Formula; Space group; Case; Method; Remark; γ_surf [J m⁻²]
ThCuPSe(0001) surface; P3m1, trigonal; -; r2SCAN meta-GGA; may be polar; 0.4
BaNi₉P₅(0001) surface; P6₃/mmc, hexagonal; NM calculation; r2SCAN meta-GGA; -; 1.4
ZnAlNOF₆(110) surface; Imma, orthorhombic; -; r2SCAN+rVV10; -; 0.4
Y₂BiO(110) surface; P4/nmm, tetragonal; -; r2SCAN meta-GGA; -; 0.8